* CaAuBi (F-43m), (110) slab, 4.8 Å film: r²SCAN+SOC specific surface energy 0.66 J/m²
* SrNiGe2 (R-3m), (11-20) slab, 6.0 Å film: DFT-LDA (remark: doubtful: it includes the strain energy of another functional's geometry) specific surface energy 1.17 J/m²